First-principles data

Within DFT (r2SCAN), MgCd2Hg2Te5 in Imm2 is found to have a lowest q = 0 optical phonon frequency ν$_{opt}$ (minus sign if imaginary) of 20.61 cm^-1.